HSE06//r2SCAN+rVV10 run on restructured amorphous InGaZnO4 bearing OH groups, of which 3.4 per nm² have been replaced with fluorine, removal of one surface atom as GaF3(g), periodic surface cell, 1.16 nm² in area (remark: not checked against measurements; an upper bound; one patch of a glass that a learned potential made) finished: removal energy (at the easiest site found, with any ligands taken from the surface) = 5.82 eV
RPBE//r2SCAN+rVV10 run on restructured a-HfO2 with F after substituting 2 F for each of 3.3 O atoms per nm², removal of one surface atom as HfF4(g), periodic surface cell, 1.20 nm² in area (remark: not checked against measurements; a rebuilt layer, which a real surface needn't reach; an upper bound; one patch of a glass that a learned potential made; the slab may be too thin) finished: removal energy (at the easiest site found, with any ligands taken from the surface) = 0.60 eV
HSE06//r2SCAN+rVV10 run on initially clean Ge(100)-p(2×2) with buckled dimers after adsorption of 1.6 F atoms per nm², removal of one surface atom as GeF2(g), periodic surface cell, 1.28 nm² in area (remark: not checked against measurements; an upper bound) finished: removal energy (at the easiest site found, with any ligands taken from the surface) = 3.03 eV
HSE06//r2SCAN+rVV10 run on initially bare bixbyite In2O3(111) surface at an adsorbed HF coverage of 5.1 nm⁻², removal of one surface atom as InF3(g), periodic surface cell, 1.78 nm² in area (remark: not checked against measurements; a rebuilt layer, which a real surface needn't reach; an upper bound) finished: removal energy (at the easiest site found, with any ligands taken from the surface) = 3.72 eV